Computed values

Compound, Symmetry, System, Functional, Result, observed
CuAlTe2, I-42d, -, fully quasi-harmonic phonons in HSE06 (with r2SCAN's k-mesh correction), mean linear thermal expansion at 300 K in the full quasi-harmonic approximation by HSE06 10.3 10⁻⁶/K, "linear thermal expansion coefficient 9.13 10⁻⁶/K (chalcopyrite, powder, 298 K, average over directions, (2a+c)/3, X-ray diffraction)"
Sr4Pd5ZnP6, "C2/m, No. 12", -, r2SCAN meta-GGA, net magnetic moment 0.0 μB/atom, -
ZnAl2Te4, I-4, "temperature: 300, grain: 20, mass of: Al, mass: 69.7", "Boltzmann equation in r2SCAN, with Al's mass set to 69.7", "share of the lattice thermal conductivity that is tunnelling between modes at 300 K by the Boltzmann equation in r2SCAN, with one element's mass changed 1.00 %; share of the heat-carrying phonons' scattering that is by four-phonon collisions at 300 K by the Boltzmann equation in r2SCAN, with one element's mass changed 8.0 %; free path beyond which half of the heat is carried at 300 K by the Boltzmann equation in r2SCAN, with one element's mass changed 107.0 nm; lattice thermal conductivity along a at 300 K by the Boltzmann equation in r2SCAN, with one element's mass changed 5.72 W/(m K); lattice thermal conductivity along b at 300 K by the Boltzmann equation in r2SCAN, with one element's mass changed 5.72 W/(m K); lattice thermal conductivity along c at 300 K by the Boltzmann equation in r2SCAN, with one element's mass changed 6.72 W/(m K)", -
MgZn4Se5(130), "I-4, No. 82", -, r2SCAN meta-GGA, surface energy 0.5 J/m2, -